Sn<sub>3</sub>PtS<sub>8</sub> (R-3m), point defect S<sub>Sn</sub><sup>0</sup>, cell size N<sub>atoms</sub> = 24
functional: r²SCAN50
calculated largest energy gap near the Fermi level: 3.420 eV
calculated E<sub>LUMO</sub> − E<sub>HOMO</sub>: 3.420 eV

Ta<sub>5</sub>Pd (P4/mmm), point defect He<sub>i</sub><sup>0</sup>, cell size N<sub>atoms</sub> = 24
functional: r²SCAN+SOC
near-Fermi-level density of states (DOS, window half-width ≈ 0.4 eV): 0.877 states/eV per atom

PdNi<sub>5</sub>(10-10) slab (P-3m1), 11.0-Å-thick slab
functional: r²SCAN+rVV10
vacuum work function: 4.73 eV

Co<sub>8</sub>C<sub>3</sub>N (C2/m)
functional: DFT (r2SCAN)
enthalpy of formation: 0.18 eV per atom

Au<sub>3</sub>Ag<sub>12</sub>In (P4/mmm), point defect V<sub>Ag</sub><sup>0</sup> (site 1 of 5), cell size N<sub>atoms</sub> = 32
functional: DFT (r2SCAN)
mean outward relaxation of the nearest neighbours around the defect: -0.042 Å
maximum host-atom displacement: 0.067 Å

Sc<sub>2</sub>RuCo(1 1 0) slab (Fm-3m), 4.4-Å-thick slab
functional: hybrid DFT (HSE06)
net spin moment: 0.39 μB per atom

Pu<sub>2</sub>Ni<sub>2</sub>In (P4/mbm)
functional: DFT-LDA
remark: not the ground state
near-Fermi-level density of states (DOS, window half-width ≈ 0.4 eV): 2.799 states/eV per atom
degree of spin polarisation around E<sub>F</sub>: 77.77 %
maximum local spin moment: 4.598 Bohr magnetons

Zr<sub>2</sub>AlC (R-3m)
functional: DFT (r2SCAN)
a: 3.316 Å
length of lattice vector c: 21.79 Å
mass per unit volume: 5.315 g/cm3
average nearest-neighbor distance: 2.483 Å
min. internuclear distance: 2.298 Å
experiment: Zr2AlC (P63/mmc): density = 5.3 g/cm³ (theoretical density from lattice parameters)

KNiAu<sub>3</sub>C<sub>6</sub>N<sub>6</sub> (P312)
functional: PBEsol+DMFT
largest local d moment surviving at long times in the paramagnet: 1.770 Bohr magnetons
largest unscreened (instantaneous) d-shell local moment: 1.850 Bohr magnetons

Y<sub>2</sub>In<sub>2</sub>SeS<sub>5</sub> (Cm)
functional: rev-vdW-DF2
enthalpy of formation: -1.37 eV per atom

PtPd<sub>2</sub>Cu(0 0 1) slab (Cmcm), 7.6-Å-thick slab
functional: r²SCAN+rVV10
calculated energy gap: 0.00 eV

MgZr2Rh (P4mm), (110) surface, 6.8 Å film
functional: v2-sregTM
vacuum work function: 3.91 eV